α-lithium aluminate(11-20) surface (4.2 Å slab) was studied in r2SCAN+D4, where its electron affinity equals 2.37 eV.
An atomically thin sheet of germanium selenide was studied in PW91, where its electron affinity equals 3.48 eV.
Within rSCAN, the (110) surface of In2Si2O7 (space group C2/m) (15.7 Å film) is found to have an electron affinity of 4.92 eV.
Cd2Zn3S3Se2(11-20) surface (space group #160) (7.9 Å slab) was studied in PBEsol, where its electron affinity equals 3.88 eV.
A (110) thin film of aluminum antimonide (approximately 9 Å thick, with As on the outermost Sb sites) was studied in SCAN, where its electron affinity equals 4.09 eV.
Within RPBE, ordered ZnS0.75Te0.25(11-20) surface (space group #156) (9.8 Å slab) is found to have an electron affinity of 3.32 eV.
Within PBE, a (10-10) slab of Sr2MgH6 (strontium magnesium hydride) (space group #164) (9.4 Å slab) is found to have an electron affinity of 1.22 eV.
Within PBE, a (100) slab of Sr2TiSnO6 (strontium titanium tin oxide) (space group #87) (8.4 Å slab) is found to have an electron affinity of 3.73 eV.